Computed values

TaNi2Te3 in P21/m; r2SCAN+rVV10; theoretical E<sub>g</sub> (with SOC) 0.00 eV
La3BiS6 in R-3, at 600 K; r2SCAN+rVV10; lattice contribution to the thermal conductivity along a within one grain of size 100 nm 1.1 W/m-K; intragranular κ<sub>lat</sub> along the b axis (grain size 100 nm) 1.1 W/m-K; c-axis lattice thermal conductivity of a single 100 nm grain 0.96 W/m-K